Calculated properties

Si3N4 on the polar faces of Al0.25Ga0.75N, Si atom (bonded to 1 H at 1.48 Å and 3 N at 1.75 to 1.81 Å; 1.0 Å into the amorphous Si3N4 from the interface at the N face (000-1) of Al0.25Ga0.75N) in a stack
functional: r²SCAN ΔSCF on HSE06 geometries
remark: atoms' shifts narrowly missed their lab check; one small model of the interface; the frozen core made Si's shifts 12% too large in test molecules
Si 2p XPS peak shift towards higher binding energy from the average position inside the amorphous Si3N4: -0.15 eV

amorphous Si3N4 with 4.3 NH2 and 4.3 NH per nm², etch step (*N)2(*NH)SiF + H2O(g) → (*N)(*NH)SiF(OH) + *NH (H2O breaking the Si-N back bond (to *N)), at the Si that starts bonded to F at 1.61, N at 1.70, N at 1.78 and N at 1.82 Å, whose 1.82 Å bond breaks, 1.16 nm² cell
functional: transition-state theory on RPBE//r²SCAN+rVV10
remark: r2SCAN+rVV10 missed its lab check on barriers; its edge-sharing tetrahedra may be unusually reactive; one patch of a glass that a learned potential made; one site of one small amorphous model; the surface is metastable, as it has a lower form
log10 of the rate of passage through the TS in s⁻¹ per free site from the gas-phase reactant at 1 Torr and 250 °C: -11.5
log10 of the rate of passage through the TS in s⁻¹ per free site from the gas-phase reactant at 1 Torr and 600 °C: -6.2
log10(k/s⁻¹) for barrier crossing from the adsorbed state at 25 °C: -15.7
log10(k/s⁻¹) for barrier crossing from the adsorbed state at 250 °C: -4.1
log10(k/s⁻¹) for barrier crossing from the adsorbed state at 600 °C: 2.0

thermal ALD of IrAl on Al/Ir-terminated IrAl(110) from Ir(acac)3, then Al(N(CH3)2)3, then H2, doses: 10 Pa for 2 s then 100 Pa for 10 s then 100 Pa for 10 s, with 5 s purges, acac: acetylacetonate
functional: a mean-field microkinetic model on rev-vdW-DF2 (worse than guessing on published processes)
remark: this model missed its lab check; the model has no sink for the precursor's carbon, so any that stays limits growth; no growth of IrAl, with solid Al2O3 favoured; that may be false, as this functional puts deposition too far uphill
net per-cycle Al growth at 100 °C: 0.00 atoms/nm²
net per-cycle Ir growth at 100 °C: 0.00 atoms/nm²

Al substituting for Cu at the (211) twin boundary in θ-CuAl2, 1.36 solute atoms per nm²
functional: PBEsol
remark: not checked against measurements; may include another fault beside the boundary
segregation energy at the most favorable site relative to the corresponding bulk CuAl2 site, negative if segregating: -0.38 eV

one-OH-one-H-per-dimer Si(100)-(2×1) with all OH on the same side of the row, etch step (*Si)2(*SiH)Si(OH) + HF(g) → (*Si)(*SiH)SiF(OH) + *SiH (HF breaking the Si-Si back bond), 1.18 nm² cell
functional: ωB97M-V//r²SCAN+rVV10
remark: not checked against measurements
adsorption energy E_ads prior to reaction, with negative values for exothermic adsorption: -0.67 eV
reaction energy with the separated reactants as the zero of energy: -0.93 eV
E_rxn at the lowest-energy site found, separated reactants → product: -1.01 eV

B2 CuPd
functional: RPBE + Boltzmann transport with electron-phonon scattering
remark: the same calculation in r2SCAN missed its lab check
resistivity due to electron-phonon scattering at 295 K: 4.44 μΩ-cm
electron mean free path at 295 K, ρλ/ρ_ph: 22.8 nm

gas-phase dissociation TaPhF4 → TaF4 + Ph
functional: B2GP-PLYP-D3(BJ)//ωB97X-D3(BJ)
remark: not checked against measurements
bond dissociation energy D_0: 3.68 eV

hydroxylated m-HfO2(-111) with 2.3 terminal and 2.3 bridging OH groups per nm², band of the antisymmetric C-O stretch of O bonded to C and Hf (one mode per cell) at the reacting site after the step OH* + CF3COOH → O2CCF3* + H2O, 1.3 nm² cell
functional: rev-vdW-DF2
remark: the product may have lower forms
average length of the bonds undergoing the stretching vibration: 1.257 angstrom

amorphous InGaZnO4, O atom (bonded to 1 In, 1 Ga and 2 Zn at 1.91 to 2.35 Å), defect-free, quenched sample 7
functional: r2SCAN
remark: such values missed their lab check; a learned potential made the glass
oxygen-17 quadrupolar coupling C_Q: -1.25 MHz
electric field gradient asymmetry parameter: 0.69

gas-phase abstraction reaction of WF6 with SiCl3 to give WF5 and SiCl3F
functional: ωB97X-D3(BJ)
activation entropy ΔS‡ at 298 K and 1 bar for the doublet pathway from isolated reactants: -145.5 J/(mol K)
ZPE correction to the doublet barrier height measured from the isolated reactants: -0.7 kJ/mol

amorphous SiO2 with 4.1 × 10¹⁴ OH groups/cm², reaction O-H* + SiH(NMe2)3 → O-Si(NMe2)3* + H2 (first ligand exchange), 1.45 nm² cell
functional: r²SCAN+rVV10
remark: not checked against measurements; one patch of a glass that a learned potential made
binding energy of the reactant to the surface (negative if bound): -1.29 eV
reaction energy after byproduct desorption, relative to the separated reactants: -1.87 eV
reaction energy from separated reactants to separated products at the most favorable site found: -2.14 eV
pre-desorption reaction energy E_rxn (vs. separated reactants): -1.74 eV

unpassivated Rh(111) surface, reaction SiH3* → SiH2* + H* (further dissociation; following SiH4 → SiH3* + H*; the grafted Si is bonded to three Rh of the surface), 0.99 nm² cell
functional: rev-vdW-DF2//r²SCAN+rVV10
remark: not checked against measurements; a ligand had already left the adsorbed group, unlike in the equation; its electronic state is in doubt; r2SCAN+rVV10's magnetism here may be an artefact; the starting fragment isn't quite the equation's
reaction energy ΔE: 0.12 eV
ΔE to the best-site product found: 0.00 eV